## NH adsorbed on the Si/Ti-terminated Ti₅Si₃(0001) surface
rev-vdW-DF2 results
remark: the program warned about an electronic state
shortest bond from adsorbate N to surface Ti: 2.02 Å
N-H bond length within the adsorbate: 1.03 Å

## N₂H₄ adsorbed on a bare TiSi₂ (C54) (001) slab, undissociated, 0.64 molecules/nm²
rev-vdW-DF2 results
remark: the thin slab distorts; the surface is metastable, as it has a lower form
shortest bond from adsorbate N to surface Ti: 2.23 Å

## NH₂ adsorption on TiN(111) carrying a complete O overlayer in the positions of the next N plane, undissociated, 1.08 molecules/nm²
vdW-DF2 results
remark: an idealized termination; a bond of the surface opens
shortest bond from adsorbate N to surface Ti: 1.91 Å

## Sn(NMe2)4 adsorbed on chlorinated rutile TiO2(110), with 2.6 terminal Cl and 2.6 bridging Cl per nm², undissociated, 0.87 molecules/nm²
r2SCAN+rVV10 results
remark: the gap nearly closes, so it's sensitive to the cell and method; a bond of the surface opens
shortest bond from adsorbate N to surface Ti: 2.15 Å
largest change in Sn-N bond length on adsorption: 0.188 Å
largest change in C-N bond length on adsorption: 0.042 Å
largest change in C-H bond length on adsorption: -0.010 Å

## Ti(NMe2)4 adsorbed on bare Ti(0001), coverage 0.84 per nm², intact
r2SCAN+rVV10 results
remark: the slab's magnetism is unchecked; the slab's magnetism is probably much exaggerated; at best metastable, as a reacted form is lower in r2SCAN+rVV10
shortest bond from adsorbate N to surface Ti: 2.16 Å
largest change in Ti-N bond length on adsorption: 0.195 Å
largest change in C-N bond length on adsorption: 0.029 Å
largest change in C-H bond length on adsorption: -0.010 Å

## SiH₂N(CH₃)₂/TiSi(210) adsorption system (Si-terminated surface, crystal axes chosen so that b < c < a)
rev-vdW-DF2 results
shortest bond from adsorbate N to surface Ti: 2.28 Å
shortest bond from adsorbate Si to surface Si: 2.32 Å
shortest bond from adsorbate Si to surface Ti: 2.67 Å
shortest bond from adsorbate H to surface Ti: 1.98 Å
C-N bond length within the adsorbate: 1.48 Å
N-Si bond length within the adsorbate: 1.81 Å